{"formula": "V2LiTe3", "sg": "P6_322", "xc": "r2SCAN+rVV10", "total magnetic moment per atom [μB/atom]": 0.8}
{"formula": "TiYSi", "sg": "I4/mmm", "case": "N_i center", "xc": "DFT (r2SCAN)", "binding energy (BE) of one additional N atom [eV]": 3.69, "ΔV_rel(N_i) [Å^3]": 0.5, "ΔM_tot of the cell on adding one N atom [μ_B]": -3.57}